When Bi2OS2 (P4/nmm, no. 129) is calculated with rev-vdW-DF2, the effective mass of electrons is 0.22 m_0. We ran DFT (PBEsol) on BeNa2GeAs2 (P3m1, no. 156) (remark: doubtful) and found that its effective mass of electrons is 0.34 m_0.